Calculated properties

MS-B86bl gives CsReCl6 (space group R-3) a computed E_gap of 0.00 eV.

DFT (r2SCAN) gives Cu3Ga2Al (space group P4/mmm) a DOS near E_F (about ±0.2 eV) of 0.236 states/eV per atom, an orientationally averaged unscreened plasma frequency of 8.197 eV, an ab-plane unscreened plasma frequency of 9.243 eV, a Drude ħω_p (c-axis component) of 5.541 eV, an orientationally averaged ρλ figure of merit of 9.199 10⁻¹⁶ Ω m² and a (ρλ)_ab of 7.354 10⁻¹⁶ Ω m².

hybrid DFT (HSE06) predicts that ordered AlSb0.5As0.5 (space group P4/mmm) (+2.4% uniaxial strain parallel to [110]) has a lowest optical-branch frequency at the BZ center (negative for an imaginary mode) of -110.0 cm^-1.

DFT (PBEsol) gives MgZr3N (space group Pmmm) (-3.6% biaxial strain in the (100) plane) a cell volume per atom of 17.6 A^3/atom.